Simulation summary

r²SCAN+rVV10 run on amorphous InGaZnO4 surface with 6.9 OH groups per square nanometer, reaction O-H* + ZrCp(NMe2)3 → O-Zr(C5H5)(NMe2)2* + HNMe2 (first ligand exchange), 1.16 nm² cell (remark: one patch of a glass that a learned potential made) finished: length of the newly formed Zr–O bond in the product = 1.88 Å